Ti2Zn3Ga (Pmm2)
functional: r2SCAN
4p-projected electron count per Ga site in the occupied bands: 3.0
gallium 4p band centre (filled states only, Fermi level at zero): -3.32 eV

triclinic Pd₁₃Al₂ (P-1, No. 2)
functional: r2SCAN
4d-projected electron count per Pd site in the occupied bands: 9.3
palladium 4d band centre (filled states only, Fermi level at zero): -2.60 eV
3p-projected electron count per Al site in the occupied bands: 1.9
aluminum 3p band centre (filled states only, Fermi level at zero): -3.87 eV

tetragonal BaRh₂SnSb (P4/nmm, No. 129)
functional: r2SCAN
5p-projected electron count per Sn site in the occupied bands: 2.7
tin 5p band centre (filled states only, Fermi level at zero): -2.91 eV
5s-projected electron count per Sb site in the occupied bands: 1.6
antimony 5s band centre (filled states only, Fermi level at zero): -9.97 eV
5p-projected electron count per Sb site in the occupied bands: 3.6
antimony 5p band centre (filled states only, Fermi level at zero): -3.57 eV

MoPd8Pt2 (P-1)
functional: r2SCAN
4d-projected electron count per Mo site in the occupied bands: 4.9
molybdenum 4d band centre (filled states only, Fermi level at zero): -3.24 eV
4d-projected electron count per Pd site in the occupied bands: 9.2
palladium 4d band centre (filled states only, Fermi level at zero): -2.90 eV
5d-projected electron count per Pt site in the occupied bands: 9.0
platinum 5d band centre (filled states only, Fermi level at zero): -3.17 eV

tetragonal TiPd₄Zn₂Ga (P4/mmm, No. 123)
functional: r2SCAN
3d-projected electron count per Ti site in the occupied bands: 2.8
titanium 3d band centre (filled states only, Fermi level at zero): -2.40 eV
4d-projected electron count per Pd site in the occupied bands: 9.4
palladium 4d band centre (filled states only, Fermi level at zero): -3.75 eV
3d-projected electron count per Zn site in the occupied bands: 10
zinc 3d band centre (filled states only, Fermi level at zero): -7.59 eV

orthorhombic BiCu₂O₂(AsO₄) (Pnma, No. 62)
functional: r2SCAN+U
6s-projected electron count per Bi site in the occupied bands: 1.8
centroid of the occupied Bi 6s PDOS (E_VBM = 0): -8.05 eV
6p-projected electron count per Bi site in the occupied bands: 1.3
centroid of the occupied Bi 6p PDOS (E_VBM = 0): -3.48 eV
3d-projected electron count per Cu site in the occupied bands: 9.2
centroid of the occupied Cu 3d PDOS (E_VBM = 0): -3.43 eV

RbAg2F5 (C2/c)
functional: r2SCAN
4p-projected electron count per Rb site in the occupied bands: 6.0
centroid of the occupied Rb 4p PDOS (E_VBM = 0): -8.57 eV
4d-projected electron count per Ag site in the occupied bands: 9.3
centroid of the occupied Ag 4d PDOS (E_VBM = 0): -2.79 eV
2p-projected electron count per F site in the occupied bands: 5.7
centroid of the occupied F 2p PDOS (E_VBM = 0): -3.25 eV

orthorhombic NbPdGe (Pnma, No. 62)
functional: r2SCAN
4d-projected electron count per Nb site in the occupied bands: 4.3
niobium 4d band centre (filled states only, Fermi level at zero): -2.41 eV
4d-projected electron count per Pd site in the occupied bands: 9.2
palladium 4d band centre (filled states only, Fermi level at zero): -4.06 eV
4s-projected electron count per Ge site in the occupied bands: 1.3
germanium 4s band centre (filled states only, Fermi level at zero): -9.88 eV

tetragonal Rb₂Au₂TiS₄ (P4₂/mcm, No. 132)
functional: r2SCAN+rVV10
4p-projected electron count per Rb site in the occupied bands: 6.0
centroid of the occupied Rb 4p PDOS (E_VBM = 0): -11.48 eV
5d-projected electron count per Au site in the occupied bands: 9.6
centroid of the occupied Au 5d PDOS (E_VBM = 0): -3.99 eV
3d-projected electron count per Ti site in the occupied bands: 2.8
centroid of the occupied Ti 3d PDOS (E_VBM = 0): -3.06 eV

orthorhombic Ca₃Rh₂As₃ (Cmcm, No. 63)
functional: r2SCAN
4d-projected electron count per Rh site in the occupied bands: 8.5
rhodium 4d band centre (filled states only, Fermi level at zero): -2.49 eV
4s-projected electron count per As site in the occupied bands: 1.7
arsenic 4s band centre (filled states only, Fermi level at zero): -11.33 eV
4p-projected electron count per As site in the occupied bands: 4.1
arsenic 4p band centre (filled states only, Fermi level at zero): -3.40 eV

orthorhombic CaMg₂Pd (Cmcm, No. 63)
functional: r2SCAN
4d-projected electron count per Pd site in the occupied bands: 9.7
palladium 4d band centre (filled states only, Fermi level at zero): -3.18 eV

Zr3Pt3Sb4 (I-43d)
functional: r2SCAN
5p-projected electron count per Sb site in the occupied bands: 3.6
centroid of the occupied Sb 5p PDOS (E_VBM = 0): -3.30 eV

Ti2NiCu3 (Fddd)
functional: r2SCAN
3d-projected electron count per Ti site in the occupied bands: 3.0
titanium 3d band centre (filled states only, Fermi level at zero): -2.05 eV
3d-projected electron count per Ni site in the occupied bands: 8.8
nickel 3d band centre (filled states only, Fermi level at zero): -2.23 eV
3d-projected electron count per Cu site in the occupied bands: 9.7
copper 3d band centre (filled states only, Fermi level at zero): -3.58 eV

Sr2GaSn2 (C2/m)
functional: r2SCAN
4s-projected electron count per Ga site in the occupied bands: 1.3
gallium 4s band centre (filled states only, Fermi level at zero): -6.69 eV
4p-projected electron count per Ga site in the occupied bands: 2.3
gallium 4p band centre (filled states only, Fermi level at zero): -3.29 eV
5s-projected electron count per Sn site in the occupied bands: 1.5
tin 5s band centre (filled states only, Fermi level at zero): -7.32 eV

trigonal K₃PaGe₂O₈ (P-3m1, No. 164)
functional: r2SCAN
3p-projected electron count per K site in the occupied bands: 6.0
centroid of the occupied K 3p PDOS (E_VBM = 0): -12.13 eV
6d-projected electron count per Pa site in the occupied bands: 1.7
centroid of the occupied Pa 6d PDOS (E_VBM = 0): -3.75 eV
5f-projected electron count per Pa site in the occupied bands: 1.5
centroid of the occupied Pa 5f PDOS (E_VBM = 0): -2.82 eV

monoclinic Cr₂TaS₆ (C2/m, No. 12)
functional: r2SCAN+rVV10
3d-projected electron count per Cr site in the occupied bands: 4.8
chromium 3d band centre (filled states only, Fermi level at zero): -2.15 eV
5d-projected electron count per Ta site in the occupied bands: 3.6
3p-projected electron count per S site in the occupied bands: 4.5
sulfur 3p band centre (filled states only, Fermi level at zero): -2.92 eV